Simulation summary

When a neutral oxygen vacancy (site 4 of 6) in ordered In₀.₅Ga₁.₅O₃ in Cm (30-atom cell) is calculated with HSE06@PBE, the theoretical largest eigenvalue gap in the neighborhood of the Fermi level is 2.640 eV and the theoretical gap between the highest occupied and lowest unoccupied levels is 2.640 eV. In experiments on In0.5Ga1.5O3 (alloy), the band gap is 4.55 eV (film).